Calculated properties

| Crystal | Case | Functional | Remark | A<sub>iso</sub>(¹¹⁵In) [MHz] | Principal ¹¹⁵In hyperfine coupling constant of least magnitude [MHz] | Intermediate-magnitude principal value of the ¹¹⁵In hyperfine tensor [MHz] | Largest-magnitude eigenvalue of the In-115 hyperfine matrix [MHz] |
|---|---|---|---|---|---|---|---|
| amorphous InGaZnO<sub>4</sub> | In atom (neighbours O at 2.12, 2.16, 2.17, 2.25, 2.38 and 2.39 Å; nearest metal Zn at 3.20 Å; 4.92 Å from the defect) at an O vacancy (charge +1; the missing O was bonded to 1 Ga and 3 Zn; nearest metals Zn at 1.8 Å, Zn at 1.9 Å, Zn at 2.6 Å, Ga at 3.0 Å and In at 3.4 Å) | HSE06 on r2SCAN geometries | not checked against measurements; a learned potential made the glass; this method's Ga and In couplings were 30 to 70% too small in two measured radicals; the isotropic part lacks core polarization; this form is never the stable one in HSE06 | 53.4 | 52.9 | 53.0 | 54.4 |